DFT results

Zr-substituted InGaZnO4 (R3m, 11.1% of the In sublattice, 1.4×10²¹ cm⁻³), crystalline, separate Ga and Zn layers, periodic dopants (q = 0), undoped r2SCAN cell, w/o SOC by HSE06 on r2SCAN geometries (remark: not checked against measurements) -> mean energy of the second-lowest Zr d level in the conduction band (above the valence band edge) 6.34 eV, bottom of the second-lowest Zr d level in the conduction band (above the valence band edge) 6.25 eV, top of the second-lowest Zr d level in the conduction band (above the valence band edge) 6.39 eV, filling of the second-lowest Zr d level in the conduction band 0.0 %, share on Zr of the second-lowest Zr d level in the conduction band 66 %
Rb3Au7 (space group Cmmm), r2SCAN structure, axes a < c < b by LAK -> Fermi velocity averaged over the Fermi surface 8.25 ×10⁵ m/s
Pd2Si (space group P-62m), freestanding (0001) thin film (t = 0.19 nm), 1 atomic layer, both faces Pd/Si-terminated and cut 1.75 Å above the next Pd/Si layer by r²SCAN -> Fermi-level DOS per atom 0.567 states/(eV atom)
amorphous Si3N4 with 4.3 NH2 and 4.3 NH per 100 Å² of surface, reaction SiH2I2 → SiH2I* + I*, cell footprint 1.16 nm², gas pressure set to 10 Pa by transition-state theory on rev-vdW-DF2//r2SCAN+rVV10 (remark: this method missed its lab check on sticking probabilities; its edge-sharing tetrahedra may be unusually reactive; one patch of a glass that a learned potential made; the adsorbed molecule has a nearly broken bond; the product can fall back, so it assumes a further step that takes 1 s; the slab has a lower form; with estimated vibrations) -> log10 of the net turnover frequency in s⁻¹ at 150 °C, neglecting competing reactions -5.4, log10 of the net turnover frequency in s⁻¹ at 250 °C, neglecting competing reactions -7.3, log10 of the net turnover frequency in s⁻¹ at 350 °C, neglecting competing reactions -8.5, log10 of the net turnover frequency in s⁻¹ at 450 °C, neglecting competing reactions -9.5
Ti(C2H5)I3* + H* → TiI3* + C2H6* on Al-terminated Al3Ti(110) by optB88-vdW//rev-vdW-DF2 (remark: the same calculation in rev-vdW-DF2 missed its lab check) -> activation barrier with respect to the separately adsorbed reactants 0.93 eV
a-InGaO (In:Ga = 1:5), Ga atom (bonded to 4 O; 3.88 Å from the defect) at an O vacancy (charge 0; the missing O was bonded to 3 Ga; nearest metals Ga at 1.5 Å, Ga at 1.6 Å, Ga at 2.2 Å, Ga at 3.5 Å and Ga at 3.9 Å) by HSE06 on r2SCAN geometries (remark: such values missed their lab check; a learned potential made the glass) -> C_Q (e²qQ/h) of ⁷¹Ga 16.2 MHz
clean W(110), reaction Hf(NMe2)4 → C8H23HfN4* + H* (by C-H scission; Hf(NMe2)4 = tetrakis(dimethylamido)hafnium) at a full inhibitor layer of CF3COOH (bound by CF3COOH → C2OF3* + O* + ½ H2; 3.4 per nm²), less one molecule per cell,, cell footprint 1.48 nm², gas pressure set to 10 Pa by transition-state theory on optB88-vdW//r2SCAN+rVV10 (remark: not checked against measurements; with estimated vibrations) -> log10 of the reaction probability per surface collision at 250 °C 0.0
bare TiN(100), ordered monolayer of the alkyne C14H26 (R-C≡CH → RCC* + ½ H2, R = dodecyl), 4.48 molecules per nm², 2 per cell by rev-vdW-DF2 (remark: this kind of calculation missed its lab check) -> monolayer height, measured from the uncoated surface's highest atom to the molecules' highest atom with H omitted 15.4 angstrom
monoclinic Ga2O3, substitutional technetium impurity at the gallium site, at the Ga site with 6 O neighbors (average distance 2.00 Å), spin moment 3 μB in the +1 charge state and 2 μB in the 0 charge state by HSE06 (remark: the host also self-traps holes; such energies were too low in their lab check) -> vertical transition energy for radiative hole capture, initial charge state 0 2.70 eV
diamond cubic Si, F at a substitutional site (FSi), charge 0, spin moment 1 μ_B, F off-site after relaxation, vacancy–interstitial-like geometry, n_def = 1×10^20 cm^-3 by r2SCAN + T-matrix and Boltzmann transport (remark: this method missed its lab check; leaves out scattering by the defect's spin or reorientation; rough, as its spin state depends on the k-points; rough, as an atom is too loosely held to be harmonic) -> mean phonon-defect scattering rate τ⁻¹ at a frequency of 1 THz 1.0 ns⁻¹, mean phonon-defect scattering rate τ⁻¹ at a frequency of 1.5 THz 12 ns⁻¹, mean phonon-defect scattering rate τ⁻¹ at a frequency of 2 THz 290 ns⁻¹, mean phonon-defect scattering rate τ⁻¹ at a frequency of 3 THz 150 ns⁻¹, mean phonon-defect scattering rate τ⁻¹ at a frequency of 4 THz 150 ns⁻¹, mean phonon-defect scattering rate τ⁻¹ at a frequency of 6 THz 180 ns⁻¹
gaseous GaMe(NHMe), name: methyl(methylamido)gallium by binary-encounter-Bethe (BEB) theory on Hartree-Fock orbitals with an ωB97M-V threshold (remark: not checked against measurements) -> Maxwellian electron-impact ionization rate coefficient at T_e = 2 eV 6.1e-16 m³/s, Maxwellian electron-impact ionization rate coefficient at T_e = 3 eV 3.5e-15 m³/s, Maxwellian electron-impact ionization rate coefficient at T_e = 5 eV 1.8e-14 m³/s, Maxwellian electron-impact ionization rate coefficient at T_e = 10 eV 8.4e-14 m³/s
initially bare Cu(111), after adsorbing 9.1 N per nm², reaction NH3(g) → N(surface) + 3/2 H2(g), 0.66 nm² cell by RPBE//r2SCAN+rVV10 (remark: r2SCAN+rVV10 missed its lab check; a rebuilt layer, which a real surface needn't reach) -> mean energy change of the reaction on going from zero to this coverage 2.14 eV